First-principles data

When H at an interstitial site adjacent to a Si substitutional on Al (H(i)–Si(Al)) in alpha-aluminium oxide is calculated with HSE06 hybrid DFT, the binding energy (positive if they attract) (Fermi level at the valence band's top) is -0.37 eV, the binding energy (positive if they attract) (Fermi level at mid-gap) is -0.37 eV and the binding energy (positive if they attract) (between neutral defects) is 3.28 eV.
When a K-phase YSiO2N(010) slab (C2/c) (terminated by 4 O over Y, half a layer of Y and 2 Si, from the bulk band edges) is calculated with HSE06 hybrid DFT, the ionization energy is 6.0 eV.